First-principles data

r²SCAN predicts that PuIn intermetallic (#123) has a plasma frequency of 2.25 eV, a rms Fermi velocity of 2.01 ×10⁵ m/s, a resistivity times mean free path of 23.9 ×10⁻¹⁶ Ω m², a lowest plasma frequency of 1.63 eV, a highest plasma frequency of 2.51 eV and a resistivity times mean free path along best axis of 19.4 ×10⁻¹⁶ Ω m².
r2SCAN+U+rVV10 gives CsFe2SnBr8 (P1) an electron density of states mass of 9.4 m_e, an effective density of conduction states at 300 K of 7.3e+20 per cm³, a distance to the next conduction band of its spin of 0.04 eV, a hole mass of 33 m_e, a hole density of states mass of 12 m_e and an effective density of valence states at 300 K of 1.1e+21 per cm³.
r2SCAN+rVV10 gives Ta3Te2 (I4/mmm) an interband ε2 (0.5 eV) of 21, an interband ε2 (0.75 eV) of 18, an interband ε2 (1 eV) of 18, an interband ε2 (1.25 eV) of 21, an interband ε2 (1.5 eV) of 20 and an interband ε2 (2 eV) of 16.
r²SCAN gives the praseodymium rhodium boride PrRh3B2 (#191) a resistivity times mean free path along worst axis of 22.4 ×10⁻¹⁶ Ω m².
r²SCAN predicts that Ti3VGa2 intermetallic (#164) has a states at the Fermi level per eV per atom of its element (Ti 3d) of 1.01, a states at the Fermi level per eV per atom of its element (V 3d) of 0.94, a states at the Fermi level per eV per atom of its element (Ga 4s) of 0.013 and a states at the Fermi level per eV per atom of its element (Ga 4p) of 0.089.
r2SCAN+rVV10 shifted to the HSE06 gap gives C15H16O5 (#2) a refractive index at 589 nm (at 25° from c) of 1.58, a refractive index at 589 nm (at 41° from a) of 1.82 and a refractive index at 589 nm (at 27° from b) of 1.93.
r2SCAN+rVV10 predicts that the thallium copper scandium chloride TlCuScCl6 (#5) has a volume of 27.0 Å³/atom.
r²SCAN predicts that the manganese germanide Mn2Ge (#189) has a permittivity at 633 nm (ε1) of -2.7 and a permittivity at 633 nm (ε2) of 23.
r²SCAN gives Ba3Mg2Ag4Zn2 intermetallic (#164) a field gradient Vzz (Zn) of 6.58 ×10²¹ V/m², a field gradient's asymmetry (Zn) of 0.00, a quadrupole coupling size (Zn) of 19.4 MHz and a highest NQR line (Zn) of 5.82 MHz.
r2SCAN+rVV10 predicts that C7H17NO7S (#2) has an electron density of states mass of 1.1 m_e, an effective density of conduction states at 300 K of 2.9e+19 per cm³, a distance to the next conduction band of 0.56 eV, a hole density of states mass of 22 m_e, an effective density of valence states at 300 K of 2.5e+21 per cm³ and a distance to the next valence band of 0.23 eV.
r²SCAN predicts that La2PtAl6Ge4 (R-3m) has an electrons per atom (filled shells, La 5d) of 2.1, a band centre from the Fermi level (filled shells, La 5d) of -2.83 eV, an electrons per atom (filled shells, La 4f) of 0.2, a band centre from the Fermi level (filled shells, La 4f) of -1.93 eV, an electrons per atom (filled shells, Pt 5d) of 9.0 and a band centre from the Fermi level (filled shells, Pt 5d) of -4.74 eV.
r2SCAN+U predicts that K2BaNpO5 (Immm) has a nearest neighbours (Np–O) of 2.02 Å, a nearest neighbours (K–O) of 2.66 Å and a nearest neighbours (Ba–O) of 3.00 Å.